Simulation summary

formula  space group  system  theory  remark  result
Y3Al5O12  Ia-3d  S migration by the vacancy mechanism, garnet, on O's site, paired with a vacancy of O, charge +2  HSE  -  migration barrier in all three dimensions 2.21 eV; energy of the highest-lying transition state in which the impurity atom moves 1.09 eV
Cd2Si2AsP3  C2  O on P's site, site 4c at 0.25 0.24 0.3, in the growth that favours it most  r2SCAN with HSE06 band edges  -  formation energy ΔE_f with the Fermi level at the center of the bandgap 2.02 eV
TlAgS  Pnma, orthorhombic  (101) face, Ag-terminated, with Tl2S beneath, from the bulk band edges  HSE  -  ionization potential 4.52 eV
CdGaPS  R3m, rhombohedral  vacant cadmium site  DD-RSH-CAM  further charges may be stable  E(1-/2-) - E_VBM 1.22 eV; E_CBM - E(1-/2-) 1.15 eV
Rb2YScTe4  P2/m, monoclinic  tellurium-site nitrogen, lattice site 2m, reduced coordinates (0.24, 0, 0.7)  r2SCAN+rVV10 with HSE06 band edges  -  acceptor ionization energy (0/1-) 0.04 eV; E_CBM - E(0/1-) 1.72 eV
chalcopyrite CdSnAs2  -  arsenic-site oxygen, at the chemical potential limit most favorable to the defect  r2SCAN+rVV10 with HSE06 band edges  -  formation energy ΔE_f with the Fermi level at the center of the bandgap 1.37 eV
LaAuAl3  I4mm, tetragonal  (101) face, La-terminated, with Al beneath  r²SCAN  -  electron work function 2.28 eV
CaMn7O12  Im-3, cubic  neutral vacant manganese site, 8c site (0.25, 0.25, 0.25), under Mn-rich conditions  r2SCAN+U  -  ΔE_f 4.88 eV
Ca3CuIrO6  C2/c, monoclinic  (110) face, O-terminated, with Ca beneath, from the bulk band edges  HSE  -  ionization potential 4.56 eV
TlDySe2  R-3m, rhombohedral  selenium-site nitrogen, at the chemical potential limit most favorable to the defect  r2SCAN+rVV10 with HSE06 band edges  -  defect formation energy at the valence band maximum (q = 0) 1.61 eV; defect formation energy at the valence band maximum (q = -1) 1.62 eV
CeSiO4  I41/amd  interstitial O  r2SCAN with HSE06 band edges  -  zero-phonon transition energy for electron capture by the q = +1 defect 2.16 eV; E_rel (e⁻ capture at q = +1) 1.10 eV; average vibrational quantum for electron capture by a centre of charge +1 51 meV; S (Huang–Rhys, lower bound) for e⁻ capture at q = +1 21.5; classical electron capture barrier ΔE_b (initial charge +1) 0.25 eV; luminescence peak if a centre of charge +1 captures an electron radiatively 1.05 eV
MnIr0.75Pd0.25  P4/mmm, tetragonal  substitutionally disordered alloy  r²SCAN  -  mean absolute spin magnetic moment within Mn atomic spheres 3.64 Bohr magnetons
NdOCl  P4/nmm, tetragonal  oxygen on the chlorine site, at the chemical potential limit most favorable to the defect  r2SCAN with HSE06 band edges  -  formation energy ΔE_f with the Fermi level at the center of the bandgap 1.20 eV
α-HfMo2O8  -  oxygen-site carbon, on the 12i (0.05, 0.36, 0.8) site  r2SCAN+rVV10 with HSE06 band edges  -  N_unpaired (q = +4) 0.00; N_unpaired (q = +3) 1; N_unpaired (q = +2) 0.00; N_unpaired (q = 0) 0.00; N_unpaired (q = -2) 0.00
FeCo7  Fm-3m, cubic  neutral vacant iron site, Fe-rich limit  r²SCAN  -  defect formation energy without geometry optimisation 2.21 eV; net moment change -2.1 Bohr magnetons
SrMnAsF  P4/nmm  (114) surface, ending in As over Sr, from the bulk band edges  r²SCAN  -  conduction band minimum below the vacuum level 2.48 eV